Simulation summary

With ωB97X-D3(BJ), we obtain for the gas-phase ligand exchange MoO(CH3)Cl3 + Al(CH3)3 → MoO(CH3)2Cl2 + Al(CH3)2Cl a length of the reacting Mo–Cl bond in the first reactant of 2.27 angstrom, a Mo–Cl Mayer bond order in the first reactant (reacting bond) of 1.09, a Hirshfeld stockholder charge of the first reactant's molybdenum atom of 0.81 e, a d(Al–C) of the reacting bond in the second reactant of 1.96 angstrom, a BO_Mayer(Al–C) of the reacting bond in reactant 2 of 1.05 and a Hirshfeld partial charge on the Al atom of the second reactant of 0.59 e. With r2SCAN molecular dynamics, we obtain for one impact of a neutral 5 eV Cl atom on a-SiO₂ with F (reconstructed) (at normal incidence, lateral offsets 0.56 Å from F (1.4 Å down from the top) and 0.92 Å from Si (2.3 Å down from the top), surface at 0 K, at F_max on the projectile) (remark: one trajectory, not a mean; a learned potential made the glass) a force on the bombarding species of 8.1 eV/Å, a distance from the impinging particle to its closest fluorine neighbor of 1.82 angstrom and a height of the topmost host atom minus that of the projectile of -0.14 angstrom. With optB88-vdW//rev-vdW-DF2, we obtain for the elementary step Si₃H₈* → SiH₃SiHSiH₃* + H* on Mo₃Si(110) (Si termination) with CO pre-adsorbed at 3.0 per nm² (slab area 1.35 × 10⁻¹⁴ cm² per cell) (remark: the same calculation in rev-vdW-DF2 missed its lab check on clean surfaces' barriers; it may split as it lands) a forward barrier E_a,fwd, referenced to the adsorbed reactant of 0.54 eV. With r2SCAN+rVV10, we obtain for SiMe3Cl adsorbed on chlorinated α-Al2O3(0001), with 5.1 terminal Cl and 5.1 bridging OH per nm² (molecularly adsorbed at 0.73 per nm²) (remark: not checked against measurements) an E_ads (negative for stable adsorption) of -0.37 eV. Calculations on a Ga atom (bonded to 4 O; 3.28 Å from the defect) at an O vacancy (charge +2; the missing O was bonded to 2 Ga and 1 Zn; nearest metals Zn at 2.4 Å, Ga at 2.5 Å, Ga at 2.8 Å, Ga at 2.9 Å and Zn at 3.3 Å) in gallium zinc oxide (amorphous, 2 Ga per 1 Zn) with HSE06 on r2SCAN geometries (remark: such values missed their lab check; a learned potential made the glass; the sign means little, as η is near 1) yield a ⁷¹Ga quadrupole coupling constant (C_Q) of -15.8 MHz. Calculations on the reaction O(g) → O(surface) on Pd(111) + 1.3 O/nm² (adsorbed on the bare surface) (periodic surface cell, 0.79 nm² in area) with rev-vdW-DF2//r2SCAN+rVV10 (remark: r2SCAN+rVV10 missed its lab check; its electronic state is in doubt; r2SCAN+rVV10's magnetism here may be an artefact) yield a mean reaction energy between zero coverage and this coverage of -4.48 eV. With r2SCAN+rVV10, we obtain for an isolated slab with 8 metal-atom layers built from bulk P42/nmc HfO₂ in the (001) orientation (hkl in the 3.6 × 3.6 × 5.2 Å cell setting, O → 2 F substitution at a coverage of 2 per 25 Å² on each surface) (remark: not checked against measurements; it may have no barrier to the lower form; only metastable; the k-mesh can miss a band edge) a mean electron affinity χ of the two faces, referenced to the bulk conduction band minimum of 3.61 eV. With r²SCAN, we obtain for PtCoO₂ (platinum cobalt oxide) (R-3m) (delafossite-type, uniaxial tensile stress along [10-10], remaining stresses zero) a minimum Co–O distance at maximum stress among atoms that are neighbors in the unstrained crystal of 1.91 angstrom, a maximum Co–O bond length at peak stress (bonds as defined in the unstrained crystal) of 2.15 angstrom, a minimum Pt–O distance at maximum stress among atoms that are neighbors in the unstrained crystal of 1.98 angstrom and a maximum Pt–O bond length at peak stress (bonds as defined in the unstrained crystal) of 1.98 angstrom. With r²SCAN, we obtain for an O atom (bonded to 3 In at 2.04 to 2.07 Å) in amorphous In-Zn oxide (In:Zn = 5:1) (defect-free, quenched sample 3) (remark: such values missed their lab check; a learned potential made the glass) a ¹⁷O quadrupolar coupling constant C_Q of 5.07 MHz and a quadrupole asymmetry parameter η of 0.41. Calculations on an additional N atom in a-Ta₅₀N₃₂O₁₈ (averaged over the simulated samples) with r²SCAN (remark: not checked against measurements; a site's energy may be too low, if the glass itself settled; a most stable site has a host atom moved to another place, and a lower one may have been missed; a cell of the glass isn't fully settled; a learned potential made the glass) yield a ZPE correction to E_s at the most stable site from N₂ gas of 0.02 eV. With rev-vdW-DF2, we obtain for the CCCHCHCHCO adsorbate on Ir(100) (remark: this method missed its lab check) a ΔE_form with CH₄, H₂O and H₂ gases as the energy reference of 5.50 eV. Calculations on a Pt_Si-Se_Si pair in c-Si (charge 0, spin 1, about C3v symmetry, nucleus: Se with 3 Si at 2.42 Å and 1 Pt at 2.50 Å, part of the defect, 2.5 Å from the atom with the most spin) with HSE (remark: the ground state is unsure; sensitive to the k-mesh; rough, as it's sensitive to the k-mesh; the isotropic part lacks core polarization; in a test radical the isotropic part was over 25% off the all-electron value) yield a ⁷⁷Se isotropic hyperfine constant a_iso of -33.3 MHz and an anisotropic ⁷⁷Se hyperfine coupling constant b (A∥ = a + 2b) of -2.97 MHz. With r2SCAN with HSE06 band edges, we obtain for the point defect Alᵢ in ordered Mg₀.₂₅Zn₀.₇₅Se (P-43m) (chemically ordered alloy, growth conditions giving the lowest formation energy, Δμ(Al) = -0.07 eV with respect to elemental Al) (remark: a lower state may be missing; not checked against measurements) a charge-state +2 formation energy (E_F at the VB maximum) of -0.43 eV and a charge-state -1 formation energy (E_F at the VB maximum) of 6.42 eV. With harmonic transition-state theory on RPBE//rev-vdW-DF2, we obtain for the reaction N2H4* → 2 NH2* on Ru(0001) precovered with 1.3 cod per nm² (1.59 nm² cell, cod: 1,5-cyclooctadiene) a log₁₀ of the forward rate constant k_f (s⁻¹) at 200 °C of 11.2, a log₁₀ of the forward rate constant k_f (s⁻¹) at 300 °C of 11.6, a log₁₀ of the forward rate constant k_f (s⁻¹) at 400 °C of 11.8 and a lg(k_rev/s⁻¹) at 300 °C, site-normalised, unit coverages of -3.8. With r²SCAN, we obtain for an In atom (bonded to 4 O; to 5 O without the defect; 2.94 Å from the defect) at interstitial H (charge -1; as H on metal; nearest metals In at 1.8 Å, In at 2.7 Å, Zn at 2.9 Å, In at 2.9 Å and Zn at 3.5 Å) in amorphous In-Zn oxide (In:Zn = 1:1) (remark: such values missed their lab check, which had only other elements; a learned potential made the glass; the structure isn't a minimum in HSE06; usually not the lowest form at this charge) a ¹¹⁵In quadrupole coupling C_Q (eQV_zz/h) of -192 MHz and a quadrupole asymmetry parameter η of 0.66. With ωB97M-V//ωB97X-D3(BJ), we obtain for the gas-phase reaction Hf(OH)Cl₃ + H₂O → Hf(OH)₂Cl₂ + HCl a κ_Eckart (highest TS, 100 °C) of 1.1, a κ_Eckart (highest TS, 200 °C) of 1, a κ_Eckart (highest TS, 300 °C) of 1 and a κ_Eckart (highest TS, 400 °C) of 1. Calculations on W solutes at the symmetric Σ11 (332)[1-10] tilt boundary in fcc Cu (substitutional solute on the Cu site, 0.83 atoms nm⁻²) with PBEsol + Landauer transport (remark: the same calculation in r2SCAN missed its lab check on pure metals' clean boundaries; may not be converged) yield an impurity-induced excess boundary resistance (resistance × area) of 0.22 fΩ m², a Sharvin-corrected specific resistance of 0.402 fΩ m², a mean electron reflectivity of 31.1 % and a Landauer conductance divided by cross-sectional area of 0.7728 ×10¹⁵ S/m². Calculations on Si2Cl6 adsorbed on Si-terminated CoSi2(111) precovered with 1.8 PF3 per nm² (1.12 nm² cell) with optB88-vdW//rev-vdW-DF2 (remark: the same calculation in rev-vdW-DF2 missed its lab check on clean surfaces) yield an adsorption energy (negative values indicate binding) of -0.83 eV and an adsorption energy relative to that on the clean surface (positive = destabilized) of -0.18 eV. With GGA-PBEsol, we obtain for polar orthorhombic (Pca21) Hf0.5Zr0.5O2 with La on 6.25% of the cation sites and H on 3.12% of the anion sites (stress-free, one quasi-random Hf15Zr15La2O62H2 cell, single domain, axis 1 the long one and 3 along the polarization as counted from fluorite) (remark: not checked against measurements) a piezoelectric constant e33 of -1.47 C/m², a piezoelectric constant e31 of -1.53 C/m², a piezoelectric constant e32 of -1.52 C/m², a piezoelectric constant e15 of -0.24 C/m² and a piezoelectric constant e24 of 0.64 C/m². Calculations on ZrO₂:La (Pca2₁, 6.25% cation-site substitution, 1.56% of O sites vacant for charge balance) ((111)-oriented film at -2% epitaxial strain, biaxial, one Zr₃₀La₂O₆₃ special quasirandom structure, uniform switching through the t-phase) with r2SCAN+rVV10 (remark: not checked against measurements; the tetragonal structure is distorted; the reversed state isn't stable) yield an activation energy to reach the tetragonal phase of 7.8 meV per formula unit. Calculations on tris(silyl)amine on bare AlN(10-10) (molecularly adsorbed at 1.08 per nm²) with rev-vdW-DF2//r2SCAN+rVV10 (remark: not checked against measurements; at best metastable, as a reacted form is lower in r2SCAN+rVV10) yield an E_ads (negative for stable adsorption) of -1.14 eV. Calculations on the fourth transition state in the aqueous cleavage of the Si-O bond of Si(OH)2F-OSi(OH)3 (a cluster model of SiO2) by water (4 further explicit waters, in pure water, associative path; at this point: Si-O breaks) with B3LYP-D4/C-PCM yield a length of the Si–O bond to the leaving group of 2.240 angstrom and an abs(ν_imag) of 120 cm-1. Calculations on the removal of one surface atom as TaF5(g) on (100) face of cubic TaN carrying 10.4 adsorbed fluorine atoms per nm², with no adsorbates beforehand (periodic surface cell, 0.77 nm² in area) with rev-vdW-DF2//r2SCAN+rVV10 (remark: not checked against measurements; an upper bound; r2SCAN+rVV10's magnetism here may be an artefact; the starting surface has a lower form) yield a removal energy of the most easily removed site found, with surface species providing any ligands of 3.39 eV. With r2SCAN+rVV10//rev-vdW-DF2, we obtain for atomic H adsorbed on Co/Si-terminated CoSi(100) precovered with 3.2 Me-amd per nm² (1.56 nm² cell, Me-amd: N,N'-dimethylacetamidinate) (remark: the same calculation in rev-vdW-DF2 missed its lab check on clean surfaces; the layer rearranges into a lower form than its reference; the slab's lower magnetic state isn't used) a formation energy relative to H₂(g) of -0.46 eV.